Calculated properties

[r²SCAN+rVV10] amorphous Al2O3 surface bearing 7.2 OH groups per nm², inhibitor layer of isopropanol (bound by iPrOH + OH* → C3H7O* + H2O), 1.11 nm² periodic slab, molecular surface concentration 0.9 nm⁻² (remark: one patch of a glass that a learned potential made; the slab has a lower form): mean surface-adsorbate O-Al bond length = 1.86 Å, mean Bader charge summed over the atoms of a molecule's largest adsorbed fragment = -0.87 e, change in the cell's dipole moment from the uninhibited surface (positive if its positive end points outward) = 0.09 e Å